First-principles data

compound; space group; method; mass density [g/cm3]; formation energy with respect to competing phases [meV per atom]; atomisation energy per atom [eV/atom]; Fermi-level density of states [per eV per atom]
SnNbSe4; P63/mmc; r2SCAN+rVV10; 5.50; 225; 4.01; 0.31